{"formula": "BaSc2Sn3", "sg": "C2/m", "xc": "r2SCAN", "cell volume per atom [Å3/atom]": 31.4}
{"formula": "Sr3InRuO6", "sg": "R-3c", "xc": "r2SCAN", "G-modulus [GPa]": 57, "E-modulus [GPa]": 147}
{"formula": "In2Ti2N", "sg": "R-3m", "xc": "r2SCAN", "compression modulus [GPa]": 113}
{"formula": "RuNaKO4", "sg": "Pna21", "xc": "r2SCAN", "magnetization M [μB per atom]": 0.00}